Task: estimate the r2SCAN+rVV10 result for O_i^{0} in LaRu (P63/mmc, hexagonal) (32-atom cell, from the pure elements) (remark: doubtful).
Answer: defect formation energy -3.95 eV

Q: What does PBEsol give for V_Si^{0} (site 4 of 5) in Ge9Si5 (Cm, monoclinic) (42-atom cell, Si-rich) (remark: doubtful)?
A: The defect formation energy is 2.99 eV.

Task: estimate the MACE-MPA-0 (machine-learned potential) result for a neutral Ag vacancy in Ag3Cu4 (R3) (28-atom cell, Ag-rich).
Answer: defect formation energy 0.70 eV

Q: What does LDA give for V_Au^{0} (site 2 of 3) in AgAu4Sn3Sr2 (P-4m2, tetragonal) (30-atom cell, from the pure elements) (remark: doubtful: it includes the strain energy of another functional's geometry)?
A: The defect formation energy is 0.98 eV.

Task: estimate the LDA result for V_In^{0} (next to 4 N) in AsIn4N2P (P3m1, trigonal) (32-atom cell, from the pure elements) (remark: doubtful: it includes the strain energy of another functional's geometry).
Answer: defect formation energy 4.44 eV

Q: What does MACE-MPA-0 (machine-learned potential) give for Nb_i^{0} in NNbTi3 (Pm-3m, cubic) (35-atom cell, from the pure elements)?
A: The defect formation energy is 3.85 eV.

Task: estimate the N12 result for Fe_Ni^{0} (14-fold site) in Fe4Ni8Y (C2/m, monoclinic) (26-atom cell, from the pure elements) (remark: doubtful: it includes the strain energy of another functional's geometry).
Answer: defect formation energy 0.06 eV

Task: estimate the r2SCAN result for V_Mn^{0} (site 2 of 2) in LiMnO5P (P-1, triclinic) (32-atom cell, from the pure elements) (remark: doubtful).
Answer: defect formation energy 10.69 eV

Task: estimate the PET-OMAD-S (machine-learned potential) result for V_Se^{0} (site 8 of 9) in Hf4SSe9Ta (P1, triclinic) (30-atom cell, from the pure elements) (remark: doubtful: it includes the strain energy of another functional's geometry).
Answer: defect formation energy 2.69 eV

Q: What does LDA give for Cl_In^{0} in Cl3InMg (Pm-3m, cubic) (40-atom cell, from the pure elements) (remark: doubtful: it includes the strain energy of another functional's geometry)?
A: The defect formation energy is 3.26 eV.

Task: estimate the PBEsol result for V_Cs^{0} in CdCs2F6K (C2/m, monoclinic) (30-atom cell, from the pure elements).
Answer: defect formation energy 6.11 eV

Task: estimate the BLYP result for Ir_Sc^{0} in BiIrO8Sc2 (Cmmm, orthorhombic) (24-atom cell, from the pure elements) (remark: not the ground state; doubtful: it includes the strain energy of another functional's geometry).
Answer: defect formation energy 6.79 eV

Q: What does PBEsol give for V_Sc^{0} in Al3CoSc2 (P63/mmc, hexagonal) (36-atom cell, from the pure elements)?
A: The defect formation energy is 2.70 eV.

Q: What does LDA give for V_Sb^{0} (site 1 of 2) in Sb3Sn4Te (Cmmm, orthorhombic) (32-atom cell, from the pure elements)?
A: The defect formation energy is 1.08 eV.

Task: estimate the PBEsol result for Cd_Ca^{0} in CaCdCl2H2O2 (P3m1, trigonal) (32-atom cell, from the pure elements).
Answer: defect formation energy 4.18 eV

Q: What does SevenNet-0+D3(BJ) (machine-learned potential) give for Rb_Sr^{0} in As2CaRb2Sr (P-4m2, tetragonal) (24-atom cell, from the pure elements)?
A: The defect formation energy is 1.84 eV.

Task: estimate the r2SCAN+SOC result for V_La^{0} (next to 3 As, 1 S and 2 Te) in As2La4STe (Imma, orthorhombic) (32-atom cell, from the pure elements) (remark: doubtful: it includes the strain energy of another functional's geometry).
Answer: defect formation energy 3.18 eV

Task: estimate the r2SCAN+rVV10 result for Se_W^{0} (site 2 of 3) in NbSSe7W3 (Pm, monoclinic) (24-atom cell, from the pure elements) (remark: doubtful: the cell, or its vacuum, may be too small for this result).
Answer: defect formation energy 4.85 eV

Q: What does HSE06 give for Al_Ru^{0} (site 2 of 3) in Al3Ru5Ta2 (P-1, triclinic) (30-atom cell, from the pure elements) (remark: doubtful: it includes the strain energy of another functional's geometry)?
A: The defect formation energy is 1.10 eV.

Task: estimate the rev-vdW-DF2 result for V_B^{0} (site 3 of 3) in B5Ir3Mo2 (Imm2, orthorhombic) (50-atom cell, from the pure elements) (remark: doubtful: it includes the strain energy of another functional's geometry).
Answer: defect formation energy 2.43 eV

Q: What does HSE06 give for H_i^{0} in CSb2Sc4 (I4/mmm, tetragonal) (35-atom cell, from the pure elements) (remark: doubtful: it includes the strain energy of another functional's geometry)?
A: The defect formation energy is 0.21 eV.

Q: What does OFR2 give for Se_i^{0} in Se6Sn2Zr (P-3m1, trigonal) (36-atom cell, from the pure elements) (remark: doubtful: it includes the strain energy of another functional's geometry)?
A: The defect formation energy is 1.46 eV.

Task: estimate the r2SCAN+rVV10 result for V_Ga^{0} (next to 2 Co and 3 Ga) in CoGa6La (P4/mmm, tetragonal) (32-atom cell, from the pure elements).
Answer: defect formation energy 1.72 eV

Task: estimate the r2SCAN result for V_Sr^{0} in InPdSr (P-6m2, hexagonal) (36-atom cell, from the pure elements) (remark: doubtful).
Answer: defect formation energy 2.89 eV